Computed values

Within PBEsol, half-Heusler HfIrBi (remark: without LO-TO splitting) is found to have a highest zone-center phonon frequency of 158 cm-1. MnFe2Si (Fm-3m) was studied in r²SCAN (remark: without LO-TO splitting), where its highest zone-center phonon frequency equals 348 cm-1. Ag2CdSiS4 (Pmn21) was studied in PBE0-1/3 (remark: without LO-TO splitting), where its highest zone-center phonon frequency equals 540 cm-1. Al1 Br6 La1 (#225) was studied in PET-MAD-S 1.6 (machine-learned potential) (remark: without LO-TO splitting), where its highest zone-center phonon frequency equals 241 cm-1.